Y6NiSn2 (space group P-62m), neutral Ni-on-Sn antisite, 27-atom cell by BLYP (remark: doubtful) => net spin magnetic moment per cell 0.017 Bohr magnetons
Ba2TaNbO6 (space group Fm-3m) by optB88-vdW (remark: doubtful) => density of electronic states g(E) within roughly 0.4 eV on either side of the Fermi level 0.315 states/eV per atom
MgPbS$_3$Sn (space group P3m1), Ge substituting for Sn (Ge$_{Sn}$), 1/4 substitution by PBE0-1/3+SOC => calculated maximum gap around the Fermi energy 1.495 eV, calculated HOMO-LUMO gap 1.495 eV
HgGa2Se2 (space group C2/m) by r2SCAN meta-GGA => G$_{Hill}$ 11.20 GPa, E$_{VRH}$ 28.36 GPa, Poisson's ratio (Hill) 0.266, aggregate compressional wave velocity V$_P$ 2.424 km s⁻¹, polycrystalline transverse sound velocity 1.369 km s⁻¹, Debye temperature Θ$_D$ from the average sound velocity 149.9 K
Al$_8$GeIr$_2$ (space group C2/m), (010)-oriented surface, slab thickness = 14.2 Å by r2SCAN+SOC => density of electronic states g(E) within roughly 0.2 eV on either side of the Fermi level 0.305 states/eV per atom
ordered LaNi$_2$In$_{0.5}$Ga$_{1.5}$ (space group P-4m2), neutral La-on-Ga antisite defect (La$_{Ga}$) (4-fold site), supercell size: 30 atoms by r2SCAN meta-GGA => average outward movement of the atoms coordinating the defect site 0.180 angstrom, greatest distance moved by any host atom 0.223 angstrom
ordered Hg$_{0.5}$Zn$_{0.5}$Se$_{0.5}$Te$_{0.5}$ (space group P-4m2), Ga substituting for Zn (Ga$_{Zn}$) (next to 4 Se), 1/8 substitution by r2SCAN meta-GGA => unit cell dimension a 4.346 angstrom, c-axis length 12.35 angstrom, mean dopant–neighbour distance over the 4 closest atoms 2.537 angstrom, volume change per atom 1.235 %
Cu$_2$Ni$_7$ (space group P-62m) by MACE-MPA-0 (machine-learned potential) => V/N 11.1 Å³ per atom